NiPS [Pbcn, No. 60] by r2SCAN+rVV10 → computed volume deformation potential of the minimum direct band gap 3.75 eV, bulk modulus 51.9 GPa
strontium niobium nitride Sr3NbN3 [P63/m, No. 176] by DFT (r2SCAN) → computed volume deformation potential of the minimum direct band gap -2.14 eV, bulk modulus 61.2 GPa
Sr2ZnBiSb [Cmc21] by r2SCAN+rVV10 → computed volume deformation potential of the minimum direct band gap -2.31 eV, bulk modulus 35.0 GPa
BPSe4 [I-4, No. 82] by DFT (r2SCAN) → computed volume deformation potential of the minimum direct band gap -0.58 eV, bulk modulus 31.3 GPa
aluminium tantalate [Pnc2, No. 30] by DFT (r2SCAN) → computed volume deformation potential of the minimum direct band gap -3.88 eV, bulk modulus 221 GPa
barium dysprosium iron oxide BaDyFe4O7 [P1, No. 1] by r2SCAN+U (remark: 4f levels left out; 4f moments left out) → computed volume deformation potential of the minimum direct band gap 0.43 eV, normalized volume derivative of the magnetic moment, (V/M)(dM/dV) 0.10, bulk modulus 108 GPa
BaZnTeO5 [C2/c, No. 15] by DFT (r2SCAN) → computed volume deformation potential of the minimum direct band gap -6.41 eV, bulk modulus 81.2 GPa
Ca2NiAsO6 [P21/m, No. 11] by r2SCAN+U → computed volume deformation potential of the minimum direct band gap -0.89 eV, normalized volume derivative of the magnetic moment, (V/M)(dM/dV) 1.56, bulk modulus 154 GPa
tungsten molybdenum telluride W2MoTe6 [P-6m2, No. 187] by r2SCAN+rVV10 → computed volume deformation potential of the minimum direct band gap -1.03 eV, bulk modulus 29.6 GPa
lanthanum bismuth tin oxide La3BiSn4O14 [R-3m, No. 166] by DFT (r2SCAN) → computed volume deformation potential of the minimum direct band gap -9.14 eV, bulk modulus 173 GPa
zinc zirconium niobium oxide ZnZrNb2O8 [P2, No. 3] by DFT (r2SCAN) → computed volume deformation potential of the minimum direct band gap -0.56 eV, bulk modulus 161 GPa
TiP2Se6 [Fdd2, No. 43] by r2SCAN+rVV10 → computed volume deformation potential of the minimum direct band gap 0.92 eV, bulk modulus 12.3 GPa